Computed values

amorphous InGaZnO4 of low density (5.53 g/cm³), In atom (bonded to 6 O at 2.06 to 2.30 Å), defect-free, quenched sample 8 | HSE06 on r2SCAN geometries (remark: such values missed their lab check, which had only other elements; a learned potential made the glass) | C_Q(¹¹⁵In) -215 MHz